First-principles data

crystal & system & theory & remark & result \\
\hline
pristine m-HfO2(-111) & ordered monolayer of the carboxylic acid C7H6O2 (R-COOH → RCOO* + H*, R = phenyl, H* on a surface anion), 2.29 molecules per nm², 1 per cell & rev-vdW-DF2 & this kind of calculation missed its lab check; such changes were mostly too negative & ΔWF upon coating (vacuum-level offset, band bending not included) -1.87 eV \\
clean (111) facet of Cu2O & ordered monolayer of the carboxylic acid C12H22O2 (R-COOH → RCOO* + H*, R = undec-10-enyl, H* on a surface anion), 3.23 molecules per nm², 1 per cell & optB88-vdW on rev-vdW-DF2 geometries & this kind of calculation missed its lab check; such changes were mostly too negative; a non-stoichiometric surface may be more stable; protons moved, so the layer isn't quite the equation's product; includes a rearrangement of the surface & ΔWF upon coating (vacuum-level offset, band bending not included) -1.11 eV \\
Cu(111) (clean surface) & ordered monolayer of the carboxylic acid C19H38O2 (R-COOH → RCOO* + ½ H2, R = octadecyl), 3.64 molecules per nm², 1 per cell & rev-vdW-DF2 & this kind of calculation missed its lab check; such changes were mostly too negative & work function shift ΔΦ on coating -0.91 eV \\
clean anatase TiO2(101) surface & ordered monolayer of the sulfonic acid C18H38O3S (R-SO3H → RSO3* + H*, R = octadecyl, H* on a surface anion), 3.45 molecules per nm², 2 per cell & optB88-vdW on rev-vdW-DF2 geometries & this kind of calculation missed its lab check; such changes were mostly too negative & ΔWF upon coating (vacuum-level offset, band bending not included) -0.39 eV \\
OH-terminated α-cristobalite SiO2(101) (single silanols, 4.9 nm⁻²) & ordered monolayer of the silanetriol C11H24O3Si (O-H* + R-Si(OH)3 → O-Si(OH)2R* + H2O, R = undec-10-enyl), 4.9 molecules per nm², 2 per cell & BEEF-vdW on rev-vdW-DF2 geometries & this kind of calculation missed its lab check; such changes were mostly too negative; the silanes aren't cross-linked & ΔWF upon coating (vacuum-level offset, band bending not included) 0.25 eV \\
β-Si3N4(0001) surface bearing 6.0 OH and 6.0 NH per square nanometer & ordered monolayer of the aminosilane C8H21NSi (O-H* + R-SiMe2(NMe2) → O-SiMe2R* + HNMe2, R = butyl), 2 molecules per nm², 1 per cell & BEEF-vdW on rev-vdW-DF2 geometries & this kind of calculation missed its lab check; such changes were mostly too negative & ΔWF upon coating (vacuum-level offset, band bending not included) -1.09 eV \\
adsorbate-free α-Al2O3(0001) & ordered monolayer of the thiol C6HF5S (R-SH → RS* + H*, R = pentafluorophenyl, H* on a surface anion), 2.04 molecules per nm², 2 per cell & optB88-vdW on rev-vdW-DF2 geometries & this kind of calculation missed its lab check; such changes were mostly too negative; a surface atom has sunk, which raises the work function, and another form may be as low & ΔWF upon coating (vacuum-level offset, band bending not included) 1.01 eV \\
Mo(110) (clean surface) & ordered monolayer of the alcohol C12H26O (R-OH → RO* + ½ H2, R = dodecyl), 4.09 molecules per nm², 2 per cell & r2SCAN+rVV10 on rev-vdW-DF2 geometries & this kind of calculation missed its lab check; such changes were mostly too negative & work function shift ΔΦ on coating -2.06 eV \\
bare monoclinic ZrO2(-111) & ordered monolayer of the amine C12H27N (R-NH2 → RNH2*, R = dodecyl), 2.25 molecules per nm², 1 per cell & r2SCAN+rVV10 on rev-vdW-DF2 geometries & this kind of calculation missed its lab check; such changes were mostly too negative & ΔWF upon coating (vacuum-level offset, band bending not included) -1.34 eV \\
Au(111) (clean surface) & ordered monolayer of the thiol C7H8S (R-SH → RS* + ½ H2, R = benzyl), 3.92 molecules per nm², 2 per cell & optB88-vdW on rev-vdW-DF2 geometries & this kind of calculation missed its lab check; without the metal adatoms that real thiolates bind; such changes were mostly too negative; noisy by about 0.05 eV; without the herringbone reconstruction & work function shift ΔΦ on coating -1.23 eV \\
Pt(111) (clean surface) & ordered monolayer of the thiol C18H38S (R-SH → RS* + ½ H2, R = octadecyl), 5 molecules per nm², 1 per cell & BEEF-vdW on rev-vdW-DF2 geometries & this kind of calculation missed its lab check; such changes were mostly too negative & work function shift ΔΦ on coating -2.29 eV \\
pristine m-WO3(001) & ordered monolayer of the carboxylic acid C9H18O2 (R-COOH → RCOO* + H*, R = octyl, H* on a surface anion), 1.84 molecules per nm², 1 per cell & BEEF-vdW on rev-vdW-DF2 geometries & this kind of calculation missed its lab check; such changes were mostly too negative; protons moved, so the layer isn't quite the equation's product & ΔWF upon coating (vacuum-level offset, band bending not included) -1.28 eV \\
4H-SiC(0001), with one OH on each top Si atom & ordered monolayer of the aminosilane C22H49NSi (O-H* + R-SiMe2(NMe2) → O-SiMe2R* + HNMe2, R = octadecyl), 2.04 molecules per nm², 1 per cell & BEEF-vdW on rev-vdW-DF2 geometries & this kind of calculation missed its lab check; on the hexagonally stacked one of this polytype's two terraces; such changes were mostly too negative & ΔWF upon coating (vacuum-level offset, band bending not included) 0.00 eV \\
clean (100) facet of TiN & ordered monolayer of the alkyne C6H10 (R-C≡CH → RCC* + ½ H2, R = butyl), 3.2 molecules per nm², 2 per cell & optB88-vdW on rev-vdW-DF2 geometries & this kind of calculation missed its lab check; such changes were mostly too negative; noisy by about 0.05 eV & work function shift ΔΦ on coating 0.78 eV \\
Co(0001) (clean surface) & ordered monolayer of the thiol C11H24S (R-SH → RS* + ½ H2, R = undecyl), 4.76 molecules per nm², 1 per cell & BEEF-vdW on rev-vdW-DF2 geometries & this kind of calculation missed its lab check; such changes were mostly too negative & work function shift ΔΦ on coating -1.64 eV \\
W(110) (clean surface) & ordered monolayer of the thiol C12H26S (R-SH → RS* + ½ H2, R = dodecyl), 4.72 molecules per nm², 1 per cell & optB88-vdW on rev-vdW-DF2 geometries & this kind of calculation missed its lab check; such changes were mostly too negative; noisy by about 0.05 eV & work function shift ΔΦ on coating -2.23 eV \\